First-principles data

| Crystal | Symmetry | System | Method | Remark | Result |
|---|---|---|---|---|---|
| NiGe | Pnma | MnP-type structure, axes b < a < c, in tension along [010], other stresses relaxed | DFT-PBEsol | - | σ_true at 1% tensile strain 1.07 GPa; σ_true at 2.5% tensile strain 2.61 GPa; σ_true at 5% tensile strain 5.10 GPa; σ_true at 7.5% tensile strain 7.79 GPa; σ_true at 10% tensile strain 10.0 GPa; σ_true at 12.5% tensile strain 11.8 GPa |
| SiO2 | P42/mnm | rutile-type structure, in tension along [100], other stresses relaxed | RPBE | past the first instability in r2SCAN | σ_true at 12.5% tensile strain 23.4 GPa; σ_true at 15% tensile strain 24.5 GPa; σ_true at 17.5% tensile strain 24.8 GPa; σ_true at 20% tensile strain 24.2 GPa |
| WC | P-6m2 | WC-type structure, under a constant hydrostatic tension of 2 GPa, in tension along [0001], other stresses relaxed, stress and strain counted from the hydrostatic state | DFT-r2SCAN | past the first instability in r2SCAN | σ_true at 12.5% tensile strain 82.5 GPa; σ_true at 15% tensile strain 92.2 GPa; σ_true at 17.5% tensile strain 99.9 GPa; σ_true at 20% tensile strain 105.2 GPa; σ_true at 22.5% tensile strain 108.3 GPa; σ_true at 25% tensile strain 109.6 GPa |
| cubic Al3Sc | Pm-3m | L12 structure, under a constant hydrostatic pressure of 4 GPa, in tension along [100], other stresses relaxed, stress and strain counted from the hydrostatic state | DFT-PBEsol | past the first instability in r2SCAN | σ_true at 15% tensile strain 17.7 GPa; σ_true at 17.5% tensile strain 18.6 GPa; σ_true at 20% tensile strain 19.8 GPa; σ_true at 22.5% tensile strain 20.8 GPa; σ_true at 25% tensile strain 21.5 GPa; σ_true at 27.5% tensile strain 21.9 GPa |
| tetragonal TiO2 | P42/mnm | rutile-type structure, in tension along [110], other stresses relaxed | DFT-PBEsol | past the first instability in r2SCAN | σ_true at 13.8% tensile strain 28.9 GPa; σ_true at 15% tensile strain 28.8 GPa; σ_true at 17.5% tensile strain 28.5 GPa; σ_true at 20% tensile strain 27.4 GPa |
| cubic RhAl | Pm-3m | in tension along [111], other stresses relaxed | DFT-r2SCAN | past the first instability in r2SCAN | σ_true at 17.5% tensile strain 22.7 GPa; σ_true at 20% tensile strain 23.1 GPa; σ_true at 22.5% tensile strain 23.3 GPa; σ_true at 25% tensile strain 23.2 GPa; σ_true at 27.5% tensile strain 23.0 GPa; σ_true at 30% tensile strain 22.6 GPa |
| hexagonal NbSi2 | P6222 | C40 structure, in tension along [0001], other stresses relaxed | RPBE | - | σ_true at 15% tensile strain 31.6 GPa |
| cubic HfC | Fm-3m | in tension along [100], other stresses relaxed | RPBE | past the first instability in r2SCAN | σ_true at 10% tensile strain 25.6 GPa; σ_true at 12.5% tensile strain 27.9 GPa; σ_true at 15% tensile strain 29.3 GPa; σ_true at 17.5% tensile strain 30.0 GPa; σ_true at 20% tensile strain 30.1 GPa; σ_true at 22.5% tensile strain 29.9 GPa |
| Ga2O3 | R-3c | corundum-type structure, in tension along [2-1-10], other stresses relaxed | RPBE | past the first instability in r2SCAN | σ_true at 11.2% tensile strain 17.4 GPa; σ_true at 11.9% tensile strain 16.9 GPa; σ_true at 12.5% tensile strain 15.9 GPa |
| GaSb | F-43m | in uniaxial strain normal to (111), lateral lattice held | RPBE | - | σ_true at 1.2% tensile strain 0.99 GPa; σ_true at 3% tensile strain 2.39 GPa; σ_true at 6% tensile strain 4.35 GPa; σ_true at 9% tensile strain 5.83 GPa; σ_true at 12% tensile strain 6.79 GPa; σ_true at 15% tensile strain 7.02 GPa |
| cubic SrF2 | Fm-3m | fluorite-type structure, in tension along [100], other stresses relaxed | DFT-r2SCAN | past the first instability in r2SCAN | σ_true at 32.5% tensile strain 29.8 GPa; σ_true at 35% tensile strain 31.2 GPa; σ_true at 37.5% tensile strain 32.3 GPa; σ_true at 40% tensile strain 33.2 GPa; σ_true at 42.5% tensile strain 34.0 GPa; σ_true at 45% tensile strain 34.5 GPa |
| Ru | P63/mmc | ordered alloy with Ag on 1 of 16 Ru sites, neutral Ru15Ag cell of symmetry P-6m2, in tension along [0001], other stresses relaxed | DFT-r2SCAN | run without spin, though a magnetic state lies lower at the highest stress | σ_true at 1% tensile strain 5.02 GPa; σ_true at 2.5% tensile strain 12.0 GPa; σ_true at 5% tensile strain 21.8 GPa; σ_true at 7.5% tensile strain 28.3 GPa; σ_true at 8.8% tensile strain 30.2 GPa; σ_true at 10% tensile strain 30.7 GPa |